Calculated properties

Calculations on olivine-type Mg2SiS4 in Pnma with r²SCAN+rVV10 yield an average volume per atom of 19.8 Å^3/atom.
With DFT (PBEsol), we obtain for tetragonal ZnMo2NbN in P4/nmm a rigidity modulus of 111 GPa and an E-modulus of 283 GPa.
Calculations on cubic SnGaPd (100) in F-43m with DFT (PBEsol) yield an E_vac − EF of 4.47 eV.
With r2SCAN meta-GGA, we obtain for orthorhombic InNb2B3 in Cmcm a theoretical band gap of 0.00 eV.
With r2SCAN meta-GGA, we obtain for triclinic Mg2Li2Si3Te3Se6 in P1 an average volume per atom of 27.2 Å^3/atom.
With r2SCAN meta-GGA, we obtain for tetragonal Mo2MgSi2 (210) in P4/mbm an E_vac − EF of 4.20 eV.
Calculations on PaB2C in R-3m with r2SCAN meta-GGA yield a formation enthalpy of -0.56 eV per atom.
Calculations on interstitial hydrogen in orthorhombic HfLiRbS3 in Cmcm with the study of a defect (r²SCAN, against HSE06's band edges) yield a formation energy of H_i⁺ at the VBM of -0.11 eV and an E_f(defect) at EF = (EV + EC)/2 for the most favorable chemical potentials of 1.15 eV.
With DD-RSH-CAM with spin-orbit coupling, we obtain for monoclinic Sn3O4F4 in P2_1/c a theoretical bandgap difference (lowest direct − fundamental, DD-RSH-CAM) of 0.00 eV.
Calculations on MnCu4Sn in F-43m with r2SCAN meta-GGA yield a formation enthalpy of -0.04 eV per atom.
With HSE06 hybrid DFT, we obtain for AgAlGeS4 in P1 a theoretical band gap of 3.05 eV.
With DD-r²SCANH with spin-orbit coupling, we obtain for chalcopyrite silver aluminium telluride a theoretical band gap of 2.24 eV. Experimentally, it has a band gap of 2.35 eV (chalcopyrite).